Task: estimate the HSE12s result for a (100) thin film of Al1 Y2 Zn2 (about 10 Å thick (on the ordered crystal's own axes), with Gd for the outermost Y).
Answer: density of states within about 0.2 eV of the Fermi level 0.636 states/eV per atom, spin polarisation near the Fermi level -11.22 % and largest spin moment on one atom 7.361 μB

Task: estimate the HSE result for a (10-10) film of Sc2FeCo3 (about 8 Å thick (on the ordered crystal's own axes), with Zr for the outermost Sc).
Answer: density of states within about 0.2 eV of the Fermi level 0.420 states/eV per atom, spin polarisation near the Fermi level 5.38 % and largest spin moment on one atom 2.933 μB